* β-Si3N4(0001) with surface densities of 6.0 nm⁻² for OH and 6.0 nm⁻² for NH, recoil ejection of OH from the surface, kick along the outward normal to the group OH as a whole, which has 1 O-Si bond to the surface and whose O is outermost, 1.50 nm² cell at 0 K, one trajectory after a recoil of 7.048 eV: r2SCAN molecular dynamics force pulling the OH back (at 6.14 fs) 4.11 eV/Å, force pulling the OH back (at 12.84 fs) 3.68 eV/Å, force pulling the OH back (at 22.07 fs) 2.80 eV/Å, force pulling the OH back (at 35.57 fs) 1.14 eV/Å, force pulling the OH back (at 52.07 fs) 0.45 eV/Å